Computed values

Calculations on ZrTi2VO8 (Cm, #8) with DFT (PBEsol) yield a largest atomic spin magnetic moment of 0.893 μ_B. With DFT (PBE), we obtain for a free-standing 2D crystal of BiSb3S6 (remark: doubtful) an ionisation energy of 5.42 eV. Calculations on a free-standing 2D crystal of GeS (germanium(II) sulfide) with PBE0@PBE yield a calculated band gap of 3.10 eV. Calculations on ordered GaTa0.5Nb0.5N2 (P3m1, #156) (20% unlike-species pairs, P3m1 ordering) with DFT (PBE) yield an average volume per atom of 13.0 Å3/atom. Calculations on Ga2AlP3 (C222, #21) (-1.5% (010) biaxial strain) with DFT (PBE) (remark: doubtful) yield a CBM effective mass of 0.30 m_e. Calculations on Ti2TaNi2PdGe3 (Amm2) (-1.5% biaxial strain in the (001) plane) with DFT (PBEsol) yield a largest Ta–ligand distance in the first coordination shell of 3.277 Å and an out-of-plane strain normal to (001) of 1.416 %. Calculations on BaCl2 (Pnma) (-1.5% biaxial strain in the (100) plane) with DFT (PBEsol) yield a directional harmonic mean hole mass ⟨1/m_h*⟩⁻¹ of 1.220 m_e, a strain energy of 2.555 meV/atom and a mean in-plane stress (negative in compression) of -0.935 GPa. With DFT (PBE), we obtain for CoAl3 (P4/mmm) an electronic density of states near the Fermi level (within about 0.2 eV) of 0.464 states/eV per atom, an average band velocity magnitude at E_F of 5.740 10⁵ m/s, a G_VRH of 30.37 GPa, an E_VRH of 83.09 GPa, an elastic stiffness constant C11 of 224.2 GPa and an elastic stiffness constant C12 of 56.63 GPa. Calculations on Cr2FeRuN (P4/mmm, #123) (+2% biaxial strain parallel to (110), zero out-of-plane strain) with optB88-vdW yield an electronic density of states near the Fermi level (within about 0.2 eV) of 1.280 states/eV per atom. Measurements on TiO2 (anatase, I41/amd) find a hole mass of 0.8 m_e (298 K). With GFN1-xTB (tight binding), we obtain for bronze-phase titanium(IV) oxide (remark: doubtful) a directional harmonic mean hole mass ⟨1/m_h*⟩⁻¹ of 3.043 m_e. Calculations on HfVO4 (P21) with DFT (PBE) yield an a-axis lattice constant of 5.594 Å, a b lattice parameter of 4.750 Å, a c-axis length of 5.632 Å, a volumetric mass density of 7.108 g cm⁻³, an average nearest-neighbor distance of 1.922 Å and a lattice angle β of the conventional cell of 113.6 degrees. Calculations on γ′-TaCo3 (+1.5% (111) biaxial strain) with DFT (PBEsol) (remark: doubtful) yield a strain energy of 9.006 meV/atom. With MACE-MPA-0 (machine-learned potential), we obtain for AlP (aluminum monophosphide) (Pa-3, #205) an average volume per atom of 19.3 Å3/atom. Calculations on Pb5S2Te3 (I4/mmm) with HSEsol yield a calculated smallest valence-to-conduction band gap at the same k-point of 0.574 eV. With MACE-MPA-0 (machine-learned potential), we obtain for Mn2Ni4PbGa (R-3m) (remark: without LO-TO splitting) a top zone-centre optical mode of 238 cm-1. With DFT (PBEsol), we obtain for a free-standing 2D crystal of SbNbTe4 (+3% in-plane uniaxial strain perpendicular to the shortest lattice vector) a lateral strain ε_lat (in-plane) of -0.826 %.